Calculated properties

Calculations on La1 O6 S1 Te1 (C2/m, no. 12) with r²SCAN+rVV10 yield a calculated band gap of 2.5 eV.